amorphous Si$_{3}$N$_{4}$ with NH$_{2}$ and NH surface densities of 4.3 and 4.3 nm⁻², respectively, surface N atom (bonded to 3 H and Si; donating 2 H bonds to Cl, donating an H bond to N; 0.9 Å below the adsorbate-free surface's top heavy atom) beside intact adsorbed TaCl5, surface coverage 0.86 nm⁻² by r2SCAN on r2SCAN+rVV10 geometries (remark: one small patch, and a learned potential made the glass; the surface is metastable, as it has a lower form; a bond of the surface opens) => Bader atomic charge q(N) in the electronic ground state -1.56 e, final-state partial charge on N from Bader analysis, including the charge of the core hole -1.49 e
α-cristobalite SiO$_{2}$(101) with 4.9 Q³ silanols/nm², N atom (in C12H34HfN4; bonded to 2 C and Hf; one of 2 alike) of reacted Hf(NEtMe)4 (turned into C12H34HfN4 (with H2 from the slab, on O)), surface coverage 0.61 nm⁻² by r2SCAN on r2SCAN+rVV10 geometries (remark: other products may be lower) => Bader atomic charge q(N) in the electronic ground state -1.30 e, final-state partial charge on N from Bader analysis, including the charge of the core hole -1.20 e, Bader electrons gained by the adsorbate upon core-hole creation (overestimates the charge transfer) 0.11, peak-to-peak variation of the initial-state nitrogen 1s shift among like atoms 0.23 eV